amorphous In-Ga oxide (In:Ga = 2:1), In atom (bonded to 6 O; to 4 O without the defect; 2.80 Å from the defect) at interstitial H (charge +1; as a hydroxyl; nearest metals In at 2.6 Å, In at 2.8 Å, In at 2.8 Å, Ga at 3.3 Å and In at 3.6 Å); LAK on r²SCAN geometries (remark: such values missed their lab check, which had only other elements; a learned potential made the glass); quadrupole coupling constant C_Q of ¹¹⁵In: -189 MHz
amorphous indium zinc oxide with an atomic In:Zn ratio of 5:1, In atom (bonded to 5 O; to 6 O without the defect; 3.01 Å from the defect) at an O vacancy (charge 0; the missing O was bonded to 2 In and 1 Zn; nearest metals Zn at 1.7 Å, In at 2.1 Å, In at 2.5 Å, Zn at 2.7 Å and In at 3.0 Å); HSE06 on r²SCAN geometries (remark: such values missed their lab check, which had only other elements; a learned potential made the glass; it may ionize in a larger cell); quadrupole coupling constant C_Q of ¹¹⁵In: 185 MHz